Task: estimate the DFT-HSE06 result for the (1 0 0) surface plane of Al5P4As (I-4) (13.2 Å film).
Answer: conduction band minimum below the vacuum level 4.42 eV

Task: estimate the DFT-PBE result for the (0 1 0) surface plane of TaNbAsP (Imm2) (3.4 Å film).
Answer: conduction band minimum below the vacuum level 4.84 eV

Q: What does LAK give for the (11-20) surface plane of SnSiGe2 (R3m) (6.3 Å film, hydrogen-capped)?
A: The conduction band minimum below the vacuum level is 3.22 eV.

Q: What does DFT-PBEsol give for a neutral Se-on-Te antisite defect (site 1 of 2) in a sheet of Al8Te4SeS3 (32-atom cell) (remark: doubtful)?
A: The conduction band minimum below the vacuum level is 3.92 eV.

Task: estimate the r²SCAN+rVV10 result for a two-dimensional crystal of Sn2GeSSe5 (remark: doubtful).
Answer: conduction band minimum below the vacuum level 5.53 eV

Q: What does DFT-PBE give for the (11-20) surface plane of wurtzite CuCl (P6_3mc) (3.8 Å film)?
A: The conduction band minimum below the vacuum level is 3.28 eV.

Q: What does optB88-vdW give for the (1 1 0) surface plane of GaTaO4 (I4_1/amd) (6.8 Å film)?
A: The conduction band minimum below the vacuum level is 4.64 eV.

Task: estimate the DFT-PBEsol result for the (11-20) surface plane of wurtzite SiGe (P6_3mc) (5.9 Å film, hydrogen-capped).
Answer: conduction band minimum below the vacuum level 2.98 eV

Task: estimate the PW91 result for a sheet of In4AlGa3Se4Te4 (remark: doubtful).
Answer: conduction band minimum below the vacuum level 4.59 eV

Q: What does DFT-HSE06 give for the (0 1 0) surface plane of cotunnite-type CaH2 (Pnma) (7.1 Å film) (remark: doubtful: the step to a band edge, which was taken from another method's bands, may not hold here)?
A: The conduction band minimum below the vacuum level is 1.09 eV.

Task: estimate the DFT-PBEsol result for the (110) surface of YScN2 (P4/mmm) (7.0 Å film).
Answer: conduction band minimum below the vacuum level 3.13 eV

Task: estimate the DFT-PBE result for the (11-20) surface plane of Mg2SSe (R-3m) (3.8 Å film).
Answer: conduction band minimum below the vacuum level 3.41 eV

Q: What does HSE06@PBE give for the (11-20) surface of Zn3SSe2 (P3m1) (6.0 Å film)?
A: The conduction band minimum below the vacuum level is 3.50 eV.

Task: estimate the PBE+D3(BJ) result for the neutral Se vacancy in a sheet of Al2TeSe (36-atom cell) (remark: doubtful).
Answer: conduction band minimum below the vacuum level 4.28 eV

Q: What does HSE06@PBE give for a (10-10) film of ZnO (about 14 Å thick, with Cd for the outermost Zn)?
A: The conduction band minimum below the vacuum level is 4.45 eV.

Q: What does LAK give for the (1 1 0) surface plane of SnGe5 (C2/m) (7.9 Å film, hydrogen-capped)?
A: The conduction band minimum below the vacuum level is 3.22 eV.

Task: estimate the LAK result for the (001) surface of CsSbO2 (C2/c) (7.1 Å film).
Answer: conduction band minimum below the vacuum level 1.69 eV

Task: estimate the DFT-r2SCAN result for the (1 0 0) surface plane of HfO2 (P4_2/nmc) (10.8 Å film).
Answer: conduction band minimum below the vacuum level 1.68 eV
Experiment gives HfO2 (phase not stated) an electron affinity of 2.5 eV.

Q: What does DFT-PBEsol give for the (11-20) surface plane of ZnSnTe3 (R3m) (8.4 Å film)?
A: The conduction band minimum below the vacuum level is 4.53 eV.

Task: estimate the DFT-PBEsol result for a two-dimensional crystal of In3Te2S (remark: doubtful).
Answer: conduction band minimum below the vacuum level 4.40 eV

Q: What does HSE06@PBE give for the (0 1 0) surface plane of HfZrO4 (Pc) (5.0 Å film)?
A: The conduction band minimum below the vacuum level is 3.20 eV.

Q: What does DFT (LDA) give for the (11-20) surface of CdHgSTe (P3m1) (8.7 Å film)?
A: The conduction band minimum below the vacuum level is 4.64 eV.

Q: What does DFT-PBEsol give for the (11-20) surface plane of CdGeN2 (P3m1) (6.6 Å film)?
A: The conduction band minimum below the vacuum level is 4.95 eV.

Q: What does DFT-PBEsol give for the (11-20) surface of GaAlAs2 (P3m1) (12.0 Å film)?
A: The conduction band minimum below the vacuum level is 4.11 eV.

Task: estimate the DFT-PBE result for the (1 1 0) surface plane of zincblende AlN (4.7 Å film).
Answer: conduction band minimum below the vacuum level 3.58 eV
Measurements on AlN (P63mc) find an electron affinity of 1.9 eV.

Task: estimate the HSE06+D3(BJ) result for the (10-10) surface plane of wurtzite BP (P6_3mc) (8.3 Å film).
Answer: conduction band minimum below the vacuum level 4.14 eV

Q: What does MS2 give for the (11-20) surface of InAlAs2 (P3m1) (8.3 Å film)?
A: The conduction band minimum below the vacuum level is 3.74 eV.

Q: What does DFT-r2SCAN give for the (1 0 0) surface plane of HfSiO4 (Pmn2_1) (4.5 Å film)?
A: The conduction band minimum below the vacuum level is 3.22 eV.

Task: estimate the DFT-r2SCAN result for the (1 0 0) surface plane of In5N4As (Imm2) (5.5 Å film).
Answer: conduction band minimum below the vacuum level 4.51 eV

Q: What does HSE06@PBE give for a (110) slab of Si2N2O (about 9 Å thick)?
A: The conduction band minimum below the vacuum level is 2.53 eV.

Q: What does TPSS give for the (0 0 1) surface plane of MgTe (Fm-3m) (11.9 Å film)?
A: The conduction band minimum below the vacuum level is 4.08 eV.

Q: What does vdW-DF give for a (100) slab of Ga2Al3As5 (about 8 Å thick ({110} on the underlying cubic axes), with P for the outermost As)?
A: The conduction band minimum below the vacuum level is 4.01 eV.